compound & space group & case & method & remark & surface energy σ [J m⁻²] \\
\hline
tetragonal TiV₂Ru₂(118) surface & I4/mmm & - & r2SCAN & - & 3.0 \\
tetragonal PmCd₂F₇(101) surface & I4/m & - & r²SCAN+rVV10 & perhaps lowered by a distortion & 0.9 \\
Rb2KBiO3 & P213 & (110) surface & r2SCAN & - & 0.3 \\
tetragonal PbBi₂V₂MoO₁₂(112) surface & P4̄ & - & r2SCAN & - & 0.4 \\
hexagonal Zr₅Ir₃C(202̄1) surface & P6₃/mcm & - & r2SCAN & - & 2.0 \\
hexagonal BaTa₂MoO₆(112̄3) surface & P6̄2m & - & r2SCAN & may be polar & 1.5 \\
orthorhombic HfZn(001) surface & Cmcm & - & PBEsol & - & 1.8 \\
orthorhombic TaPtSi(112) surface & Pnma & - & r2SCAN & - & 1.9 \\
triclinic BaCHF₂(0001) surface & P1̄ & - & r²SCAN+rVV10 & - & 0.1 \\
CsPb & I41/acd & (111) surface & r²SCAN+rVV10 & - & 0.3 \\
Ti2Al5Ge & Cmmm & (010) surface & r2SCAN & - & 1.6 \\
Ga2GeS2 & P-3m1 & (0001) surface & r²SCAN+D4 & - & 0.1 \\
hexagonal Hf₄WC₅(101̄2) surface & P6₃/mmc & - & r2SCAN & - & 3.0 \\
tetragonal Mg₂TiSnAs₄(001) surface & I4̄2m & - & r²SCAN+rVV10 & - & 0.8 \\
hexagonal Y₂HfGeN₂(101̄0) surface & P6₃/mmc & - & r2SCAN & - & 1.2 \\
trigonal HfSn₂S₆(0001) surface & P3̄1m & - & r²SCAN+rVV10 & - & 0.1 \\
monoclinic BiAuSe₂(101) surface & P2/m & - & r²SCAN+rVV10 & perhaps lowered by a distortion & 0.3 \\
Zn6Be21GeTe28 & R3 & (10-10) surface & r2SCAN & - & 0.5 \\
triclinic H₃P₇O₉(001) surface & P1̄ & alt. termination & r2SCAN & perhaps lowered by a distortion & 0.2 \\
Ga4Al5Sb9 & I-4m2 & (101) surface & r²SCAN+rVV10 & - & 0.9 \\
hexagonal Sb2Te & P-3m1 & (01-12) surface & r²SCAN+D4 & - & 0.4 \\
Y2Zr7O2N8 & R-3m & (0001) surface & r2SCAN & - & 0.2 \\
Sr3Pt2O7 & Cmc21 & (100) surface & r2SCAN & - & 0.7 \\
monoclinic Na₄Hf₃Ti₉N₁₆(103̄) surface & Pm & - & r2SCAN & - & 1.2 \\